{"formula": "interstitial H in amorphous Ga-Zn-O with an Ga/Zn atomic ratio of 1/5", "xc": "DD-PBE0 + transition-state theory with r2SCAN prefactors", "remark": "a learned potential made the glass; the activation energy is too high, to judge by measurements", "standard deviation among samples of the activation energy of the defect diffusivity D, charge +1, 100 to 400 °C [eV]": 0.22}